DFT results

We ran r2SCAN+rVV10 on lanthanum- and gallium-doped Pca2_1 Hf₀.₅Zr₀.₅O₂ with the two dopants on 6.25% and 6.25% of the cation sites respectively and 3.12% of the O sites vacant for charge compensation (fully relaxed Hf₁₄Zr₁₄La₂Ga₂O₆₂ supercell, one special quasi-random structure) (remark: not checked against measurements) and found that its lattice constant a is 5.261 Å, its lattice constant b is 5.041 Å and its lattice constant c is 5.111 Å. When cobalt disilicide (Fm3̄m) (fluorite-type structure, under a constant hydrostatic pressure of 8 GPa) is calculated with RPBE, the lattice constant a is 5.310 Å. Experimentally, CoSi2 (CaF2 structure, Fm-3m) at ambient pressure has a = 5.356 Å (298 K).